According to DFT (r2SCAN), the substitutionally Sb-doped Σ9 (221)[1-10] symmetric tilt boundary in fcc Cu (antimony at an areal density of one atom per 0.39 nm² of interface, tensile loading normal to the interface at 0 K, transverse lattice held constant, 80-site bicrystal with a minimum width of 5.1 Å and interfaces 12 Å apart, strain based on the impurity-free bicrystal's length) has a most-elongated Cu-Cu bond distance at the stress peak of 3.69 angstrom, a largest pore radius at the highest stress, measured to nuclear positions of 2.2 angstrom and a peak sideways sliding between neighbouring atoms at σ_max of 0.4 angstrom.